Calculated properties

With r2SCAN meta-GGA, we obtain for an H atom (neighbours In at 1.86 Å (which has 5 O), In at 2.36 Å (5 O); nearest O at 2.73 and 2.75 Å) at an O vacancy holding one H (charge +1; as H on metal; the missing O was bonded to 3 In and 1 Ga; nearest metals In at 2.0 Å, In at 2.4 Å, Ga at 2.5 Å, In at 2.6 Å and In at 2.8 Å) in indium gallium oxide (amorphous, 3 In per 1 Ga) (remark: such values missed their lab check, which had only other elements; a learned potential made the glass; includes a lasting rearrangement of the glass) a nuclear quadrupole coupling constant C_Q of ²H of 0.034 MHz and a η (EFG) of 0.18.